Within r2SCAN ΔSCF on r2SCAN+rVV10 geometries, a surface Ni atom (bonded to 6 Al and 4 Ni, and to Si of the adsorbate; 0.1 Å below the adsorbate-free surface's top heavy atom) beside intact adsorbed SiH3 on bare NiAl(110) surface (surface coverage 1.08 nm⁻²) (remark: its lab check passed, but had no case like this) is found to have a core-level Ni 2p3/2 binding energy (from the Fermi level, calibrated to one measured line) of 853.14 eV, a core-level Ni 2p3/2 binding-energy shift (relative to the substrate's own line) of 0.26 eV, an initial-state part of the Ni 2p3/2 shift (relative to the substrate's own line) of 0.23 eV and a final-state (screening) part of the Ni 2p3/2 shift (relative to the substrate's own line) of 0.03 eV.

Within r2SCAN ΔSCF on r2SCAN+rVV10 geometries, a surface Ni atom (bonded to 4 Si, and to C and Ga of the adsorbate; 0.5 Å above the adsorbate-free surface's top heavy atom) beside intact adsorbed GaMe3 on clean (010) face of orthorhombic NiSi (Pnma, shortest axis b) (surface coverage 0.89 nm⁻²) (remark: its lab check passed, but had no case like this; the thin slab distorts; the surface is metastable, as it has a lower form; its calibration, in a metal, may not carry over; at best metastable, as a reacted form is lower) is found to have a core-level Ni 2p3/2 binding energy (from the Fermi level, calibrated to one measured line) of 853.05 eV.